Simulation summary

Crystal & Symmetry & System & Functional & Absorption coefficient at 234 nm on HSE06's bands [per μm] & Electronic permittivity by independent particles on HSE06's bands \\
\hline
Al1 Sb1 Te1 Zn1 & #160 & wavelength: 234 & HSE06 with independent particles & 145.88 & 8.19 \\